DFT results

DFT (r2SCAN) predicts that CaO has a mean on site force constant (Ca) of 151 N/m and a mean on site force constant (O) of 122 N/m.

DFT (r2SCAN) predicts that LaCr4Al8 in I4/mmm has a highest phonon frequency of 383 cm-1, a mean phonon frequency of 227 cm-1, a Debye temperature of the mean phonon frequency of 436 K, a widest phonon gap of 0 cm-1, a zero point energy of 42.3 meV/atom and an isochoric specific heat at 298 K of 0.518 J/(g K).

r²SCAN+rVV10 predicts that MgSb4Te7 in P-3m1 (at a temperature of 300 K) has a lattice thermal conductivity (a) of 1.7 W/(m K) and a lattice thermal conductivity (b) of 1.7 W/(m K).

DFT (r2SCAN) gives Na2Sb2(C2O4)F6 in C2/c (remark: without LO-TO splitting) a top optical phonon of 1611 cm⁻¹.

HSE06 + spin-orbit coupling predicts that holes in BaAl4O7 in Pnma (remark: The holes are so heavy that they may hop rather than move in bands, which the calculation assumes) has a Seebeck coefficient at 300 K (doping 1e+18 per cm³) of 764 μV/K, a Seebeck coefficient at 300 K (doping 1e+19 per cm³) of 566 μV/K, a Seebeck coefficient at 300 K (doping 1e+20 per cm³) of 368 μV/K and a Seebeck coefficient at 300 K (doping 1e+21 per cm³) of 176 μV/K.

PBEsol + spin-orbit coupling gives Hf6CoBi2 in P-62m an electron phonon coupling lambda of 0.46, a three lowest branches share of lambda of 38 %, a superconducting temperature of 0.47 K, a superconducting temperature anisotropic of 0.50 K, a superconducting temperature by McMillan's formula of 0.55 K and a superconducting temperature by Allen and Dynes formula of 0.56 K.

r²SCAN and r²SCAN+rVV10 predicts that BiSbS3 in C2/m has a highest polar longitudinal frequency of 324 cm-1.

DFT (r2SCAN) gives BaSiTeO6 in P312 (at a temperature of 600 K) a lattice thermal conductivity of 4.2 W/(m K), an isotopically pure lattice thermal conductivity of 4.2 W/(m K), a lattice thermal conductivity in 100 nm grains of 3.4 W/(m K), a lattice thermal diffusivity of 1.6 mm²/s, an isochoric heat capacity of 2.67 MJ/(m³ K) and a heat capacity weighted anharmonic linewidth percent of frequency of 2.3.